Simulation summary

| Crystal | Case | Method | Nearest-neighbor Cu-W distance (shortest) [Å] | Bader-analysis charge state of the copper solute (negative = electrons gained) [e] | Δδ_n (normal expansion, relative to clean GB) [Å] |
|---|---|---|---|---|---|
| Cu at the symmetric Σ9 (114)[1-10] tilt GB in W (bcc) | W-site substitution, solute areal density 4.69 nm⁻² | r²SCAN | 2.49 | -0.57 | -0.36 |